Crystal & Space group & Method & Average volume per atom [Å³/atom] \\
\hline
MoTaAs4 & P2/m & r2SCAN & 18 \\